Computed values

[SOGGA] Cd4Zn3SeTe6 in R3m, neutral Te on the Cd site (Te_Cd) (site 1 of 4), 42-atom host supercell, chemical potentials taken from the elemental phases (remark: doubtful: it includes the strain energy of another functional's geometry): defect formation enthalpy ΔHf = 2.1 eV
[r²SCAN] La4Se7S in P1: LaSe2–LaS2 mixing energy (P21/c endmembers as reference) = 0.382 meV per atom
[PBEsol] GaTaO4 (gallium tantalate) in Pbcn: effective mass of electrons = 0.77 m_e
[HISS] Co4Ni5(001) surface in I4/mmm, 3.5 Å thick film: theoretical band gap = 0.0 eV
[OFR2] Ta3NbRu4 in P4/mmm (remark: doubtful: it includes the strain energy of another functional's geometry): enthalpy of formation = -0.3 eV/atom
[GFN1-xTB (tight binding)] SiGe3C4 in Cm (remark: doubtful: it includes the strain energy of another functional's geometry): SiC–GeC mixing energy (P63mc endmembers as reference) = -58.91 meV per atom
[PBEsol] USi3 (uranium trisilicide) in Pm-3m, (311) slab, 12.0 Å thick film: DOS within ~0.2 eV of EF = 1.181 states/eV per atom
[HSE06] TlCdBr3 in Pnma, (001) surface, 22.8 Å film: mean distance to the closest neighbouring atom = 2.851 Å, film thickness (nucleus to nucleus) = 22.08 Å, smallest interatomic separation = 2.666 Å
[LDA] ScSi2TaO8 in I-4m2: theoretical band gap = 3.6 eV
[MACE-MPA-0+D3(BJ) (machine-learned potential)] SrZnOTe(100) surface in Cmc21, 6.4 Å thick film: surface energy σ = 0.7 J m⁻²
[PBEsol] Co3IrAl3Ga in Pmmm: bulk modulus B0 = 207 GPa
[r2SCAN+D3(BJ)-ATM] hcp ruthenium(10-11) surface, 10.2 Å thick film: work function = 5.0 eV; vs experimental value: Ru (P63/mmc): work function = 4.52 eV (mean of literature values, surface cleanliness less certain)
[optPBE-vdW] Ge5Si2C in Cmm2, neutral Ge vacancy (V_Ge) (site 3 of 3), 32-atom host supercell: DOS within ~0.4 eV of EF = 0.253 states/eV per atom
[PET-MAD-S 1.6 (machine-learned potential)] RuRhPt2Al4 in P4mm: bulk modulus B0 = 180 GPa
[r2SCAN+D3(BJ)-ATM] Sr-åkermanite (strontium magnesium disilicate) in P-421m, Au substituting for Mg (Au_Mg), 1-in-4 replacement: total magnetic moment per cell = 1 Bohr magnetons, largest on-site spin moment = 0.326 Bohr magnetons
[r²SCAN] Cd4ZnS4Se in Imm2, Hg substituting for Cd (Hg_Cd) (site 4 of 4), 1-in-12 replacement: energy of substitution = 1.2 eV